Computed values

Within r²SCAN, CrPt5 (space group P4/mmm) (biaxial ε∥ = +1%, (001) plane) (remark: doubtful: the run may have ended in a false, metastable or unconverged electronic or spin state) is found to have a mean density of states in a window of roughly ±0.2 eV centred on EF of 1.230 states/eV per atom and a maximum atom-resolved spin moment of 0.006 Bohr magnetons.
Within HSE06, CdPd3 (space group Pm-3m) is found to have a mean density of states in a window of roughly ±0.2 eV centred on EF of 0.548 states/eV per atom.